| Compound | Space group | System | experiment | Theory | Result |
|---|---|---|---|---|---|
| GaO | Pbca | - | - | r2SCAN | density 4.97 g/cm³; energy above competing phases -30 meV/atom; cohesive energy 4.61 eV/atom |
| AlN | Fm-3m | - | AlN (P63mc): density = 3.255 g/cm³, cohesive energy = 267.8 kcal/mol | r2SCAN+rVV10 | density 4.15 g/cm³; energy above competing phases 148 meV/atom; cohesive energy 5.80 eV/atom |
| LiAlSiS4 | Pc | - | - | r2SCAN+rVV10 | shear modulus 22 GPa; Young's modulus 54 GPa |
| CoSiSe | P21/c | - | - | r2SCAN+rVV10 | calculated least direct gap 0.48 eV |
| MnFe2CrO6 | P1 | - | - | r2SCAN+U | density 5.20 g/cm³; energy above competing phases 29 meV/atom |
| Be3SiAs2Te2 | P-4m2 | temperature: 300 | - | Boltzmann equation in r2SCAN | mean lattice thermal conductivity in r2SCAN at 300 K 55.7 W/(m K); lattice thermal conductivity in its worst direction at 300 K by the Boltzmann equation in r2SCAN 25.95 W/(m K); ratio of the best direction's lattice thermal conductivity to the worst's at 300 K by the Boltzmann equation in r2SCAN 2.72; mean width of the phonons, as a share of their frequency, at 300 K by the Boltzmann equation in r2SCAN 0.23 %; share of the lattice thermal conductivity that is tunnelling between modes at 300 K by the Boltzmann equation in r2SCAN 0.55 % |
| Ti4Ag9C3 | P2/m | - | - | PBEsol | shear modulus 58 GPa; Young's modulus 151 GPa |
| TiFeIrAl | F-43m | temperature: 300, carriers: electrons, doping: 19 | - | r2SCAN's bands with HSE06's correction to the gap (with spin-orbit coupling) | calculated band gap with spin-orbit coupling 1.59 eV |
| BiIn2GaO5 | P-6m2 | - | - | r2SCAN | shear modulus 51 GPa; Young's modulus 138 GPa |
| Ba4ZrO6 | R-3c | - | - | r2SCAN | volume 18.4 Å³ per atom |
| PbFCl-type ZrOS | - | gap: G0W0, wavelength: 193, thickness: 500 | - | r2SCAN with independent particles and G0W0's gap | spread of the onset of absorption between polarisations 0.33 eV; absorption coefficient at 193 nm 146.94 per μm; limiting solar efficiency of a film 500 nm thick 12.0 %; electronic permittivity by independent particles 8.43 |
| MoSi2 | Pnma | (103) slab | - | r2SCAN | surface energy 2.42 J/m² |